Calculated properties

InGa2P3 (space group I-4m2) / GGA-PBEsol / compression modulus: 78 GPa
MgZnSi2O6 (space group R3) / MACE-MPA-0 (machine-learned potential) / compression modulus: 179 GPa